Simulation summary

wurtzite GaN [P63mc], Fe on Ga's site next to a vacancy of N, charge 0, spin 2, about Cs symmetry, nucleus: Ga with 3 N at 1.94 Å, 3.08 Å from the atom with the most spin by DD-PBE0 on HSE06 geometries → e²qQ/h for ⁶⁹Ga 41.3 MHz, net unpaired spin inside the atomic Voronoi polyhedron 0.015 electrons